DFT results

PET-MAD-S 1.6 (machine-learned potential) gives InTlBi2 (I-42d) a shear modulus (Hill average) of 12.67 GPa, a Young's modulus (Hill average) of 33.92 GPa, an elastic constant C11 of 44.80 GPa, an elastic constant C12 of 30.30 GPa, an elastic constant C13 of 30.26 GPa and an elastic constant C33 of 44.54 GPa.

HSE06+D3 predicts that BS (P-3m1, #164) (same cell size and shape as BSe) has a lowest optical phonon at the zone centre (negative if imaginary) of 204.5 cm⁻¹.

SevenNet-0 (machine-learned potential) gives the cerium scandium silicide CeScSi (I4/mmm, #139) ((001) biaxial strain, ε = -3%) a lowest optical phonon at the zone centre (negative if imaginary) of 64.07 cm⁻¹.

PBEsol gives the silver magnesium mercury fluoride Ag2MgHgF6 (R3, #146) (same cell size and shape as Na2MgHgF6) (remark: doubtful) a mean electronic relative permittivity of 3.304 and a long-wavelength refractive index (mean over directions) of 1.818.

HISS predicts that the rubidium potassium sulfide RbKS5 (Cm, #8) (at p = 4.5 GPa) has a computed band gap of 2.65 eV.

HSE06 gives IrPSe (P213) a volume of 16.2 Å³/atom.

r2SCAN gives NaLiCuPS4 (I-4, #82) ((001) biaxial strain, ε = -0.8%) a static permittivity of 8.0.

BLYP gives the copper vanadium nitride CuVN2 (R-3m, #166) an energy of formation of -0.28 eV/atom.

PBEsol gives the indium aluminum nitride InAl2N3 (I-4m2, #119) a volume of 12.0 Å³/atom.

r2SCAN predicts that Ge6S5Se (P-3m1, #164) has a density of 4.660 g/cm³, a mean distance to the nearest neighbour of 2.710 Å, a lattice constant a of 3.842 Å, a lattice constant c of 18.82 Å and a mean distance from the Ge site to its 6 nearest neighbours of 2.717 Å.

r²SCAN+rVV10 predicts that the francium molybdenum copper iodide Fr2MoCuI6 (Fm-3m, #225) (remark: not the ground state) has a volume of 37.2 Å³/atom.

DD-RSH-CAM predicts that Be2SbN3 (Cmc21) (at 10 GPa) has a computed smallest direct gap of 3.902 eV.

AM05 predicts that intermetallic GaAl2Bi3 (Imm2, #44) (remark: doubtful: it includes the strain energy of another functional's geometry) has an energy of formation of 0.11 eV/atom.

MS0 gives WTiC2 (P31m) an energy of formation of 0.14 eV/atom.

OFR2 predicts that Pb4Si3C (P3m1, #156) has a volume of 26.6 Å³/atom.

PET-MAD-S 1.6 (machine-learned potential) predicts that Tl2CdF4 (I4/mmm) has an energy of formation of -2.15 eV/atom.

r2SCAN predicts that Cd2Hg3STe4 (Cm, #8) (-2.4% [010] uniaxial strain, lateral dimensions fixed) has a mean distance to the nearest neighbour of 2.701 Å, a shortest distance from Cd to its first shell of neighbours of 2.532 Å and a longest distance from Cd to its first shell of neighbours of 2.842 Å.

HSE06+D3 gives CH3Cl (Cmc2_1, #36) (at p = 6 GPa) a lowest optical phonon at the zone centre (negative if imaginary) of 121.1 cm⁻¹.

r2SCAN gives MgHgSn2As3P (P1) a volume of 27.3 Å³/atom.

r2SCAN predicts that Pd3B2 (R-3c) has a volume of 11.9 Å³/atom.

BLYP gives the potassium scandium hydride K2ScH5 (P4/mmm, #123) (remark: doubtful) a mean electron mass of 1.19 m_e.

AM05 predicts that Rb2YScSe4 (P2/m) (+2.4% uniaxial strain along [001]) has a volume of 29.1 Å³/atom.

r²SCAN+D3(BJ) predicts that the magnesium cadmium oxide MgCdO2 (R3m, #160) (at p = 8 GPa) has a lowest optical phonon at the zone centre (negative if imaginary) of 64.35 cm⁻¹.

PET-MAD-S 1.6 (machine-learned potential) gives Cu2ZnSiO4 (C2/m, #12) a volume of 10.3 Å³/atom.